{"formula": "sapphire (Al2O3)", "case": "Hf–La defect pair (Hf_Al–La_Al), charge +1, atom: Hf with 6 O at 2.01 to 2.07 Å, part of the defect", "xc": "PBEsol ΔSCF on r2SCAN geometries", "remark": "such values missed their lab check, which had only other elements; the frozen core may make Hf's shifts 10 to 20% too large", "Hf 4f XPS chemical shift vs. Hf on the Al site (q = +1) [eV]": -0.33}